compound; symmetry; system; functional; result
KRbHfCl6; F-43m; -; DFT-LDA; "ε∞ (isotropic average) 2.846; isotropically averaged refractive index n(λ → ∞) 1.687; optical birefringence (extraordinary minus ordinary) 0.000"
ordered W₀.₅Mo₀.₅O₃; Pm; -; vdW-DF; V/N 14.0 Å³ per atom
ScInAlN₃; P3m1; -; PET-MAD-S 1.6 (machine-learned potential); compression modulus 217 GPa
(101̄0) ordered Sc₀.₅In₀.₅N surface; R3̄m; 4.7 Å film; DFT-LDA; work function 3.70 eV